diamond-cubic Ge (Fd-3m), interstitial Ge, at the measured lattice, charge +1, spin 1/2, about Cs symmetry, nucleus: Ge with 4 Ge at 2.41 to 2.44 Å, 7.33 Å from the atom with the most spin
functional: DD-PBE0 on HSE06 geometries
remark: this charge is never the stable one; the isotropic part lacks core polarization
a_iso(⁷³Ge): -8.42 MHz
anisotropic ⁷³Ge hyperfine coupling constant b (A∥ = a + 2b): -1.38 MHz

zinc-blende Si0.5Ge0.5 (F-43m), interstitial iron atom (Fe_i), an ordered alloy, charge 0, spin 1, about Td symmetry, nucleus: Ge with 4 Si at 2.39 to 2.42 Å and 1 Fe at 2.80 Å, 2.8 Å from the atom with the most spin, mean of 6 alike
functional: DD-PBE0 on HSE06 geometries
remark: the isotropic part lacks core polarization
a_iso(⁷³Ge): -5.17 MHz
anisotropic ⁷³Ge hyperfine coupling constant b (A∥ = a + 2b): 0.33 MHz

alpha-quartz SiO2 (P3221), Ge on Si's site next to interstitial H, charge 0, spin 1/2, about C1 symmetry, nucleus: Ge with 3 O at 1.74 to 1.80 Å, part of the defect and with the most spin
functional: r²SCAN on HSE06 geometries
remark: this charge is never the stable one; the isotropic part lacks core polarization
a_iso(⁷³Ge): -719 MHz
anisotropic ⁷³Ge hyperfine coupling constant b (A∥ = a + 2b): -20.9 MHz

diamond cubic Si (Fd-3m), Ge on Si's site next to Zn on Si's site, charge -1, spin 1/2, about Cs symmetry, nucleus: Ge with 3 Si at 2.38 to 2.39 Å and 1 Zn at 2.55 Å, part of the defect and with the most spin
functional: PBEsol on HSE06 geometries
remark: sensitive to the k-mesh; the isotropic part lacks core polarization
a_iso(⁷³Ge): -40.2 MHz
anisotropic ⁷³Ge hyperfine coupling constant b (A∥ = a + 2b): -12.0 MHz